crystal & case & functional & remark & O 1s binding energy (referenced to the vacuum level of the adsorbate-free surface, calibrated to one measured line) [eV] & O 1s CLS relative to the substrate component [eV] \\
\hline
α-cristobalite SiO2(101) slab with single (Q3) silanols at a coverage of 4.9 nm⁻² & surface O atom (bonded to H and Si, and to Si of the adsorbate; donating an H bond to O; level with the adsorbate-free surface's top heavy atom) beside intact adsorbed SiF2, coverage 0.61 per nm² & HSE06 ΔSCF on r2SCAN+rVV10 geometries & its lab check passed, but had no case like this; at best metastable, as a reacted form is lower & 539.52 & 1.56 \\